GGA-PBE predicts that tungsten trioxide [No. 129] has a transverse speed of sound in a polycrystal of 3.679 km/s and an elastic Debye temperature of 500.9 K. When WO3 (phase not stated) is measured, the Debye temperature is 380 K (1 to 55 K, calorimetric, heat capacity). GFN1-xTB (tight binding) gives 2H-aluminum phosphide a transverse speed of sound in a polycrystal of 4.075 km/s and an elastic Debye temperature of 485.5 K. Measurements on AlP (F-43m) find a Debye temperature of 687 K (300 K). MACE-MPA-0 (machine-learned potential) gives Na2AgAl3O6 [No. 15] a transverse speed of sound in a polycrystal of 3.934 km/s and an elastic Debye temperature of 601.4 K. GGA-PBEsol predicts that layered hexagonal aluminum nitride (started as P63/mmc) has a transverse speed of sound in a polycrystal of 5.934 km/s and an elastic Debye temperature of 915.5 K. As measured, AlN (P63mc) has a transverse speed of sound of 6.27 km/s (ceramic, density 3.23 g/cm3). As measured, AlN (wurtzite, P63mc) has a Debye temperature of 1150 K. PET-OMAD-S (machine-learned potential) gives ordered MgS0.25Se0.25Te0.5 [No. 1] a transverse speed of sound in a polycrystal of 1.946 km/s and an elastic Debye temperature of 213.5 K. LDA gives AuAg [No. 166] a transverse speed of sound in a polycrystal of 1.459 km/s and an elastic Debye temperature of 193.8 K. GGA-PBE predicts that InAl2Sb3 [No. 156] has a transverse speed of sound in a polycrystal of 2.376 km/s and an elastic Debye temperature of 246.8 K. rigid-ion Morse (force field) gives ordered Ba0.5Sr0.5Zr0.5Ti0.5O3 [No. 84] (remark: doubtful) a transverse speed of sound in a polycrystal of 3.959 km/s and an elastic Debye temperature of 552.4 K. GGA-PBEsol gives TiSnSi2O8 [No. 71] a transverse speed of sound in a polycrystal of 5.187 km/s and an elastic Debye temperature of 810.1 K. GGA-PBEsol predicts that AgBeN [No. 14] has a transverse speed of sound in a polycrystal of 2.512 km/s and an elastic Debye temperature of 372.9 K. LDA predicts that Sn2CGe [No. 156] has a transverse speed of sound in a polycrystal of 2.557 km/s and an elastic Debye temperature of 308.5 K. PBEsol+U gives FeAsI [No. 31] a transverse speed of sound in a polycrystal of 2.943 km/s and an elastic Debye temperature of 362.4 K.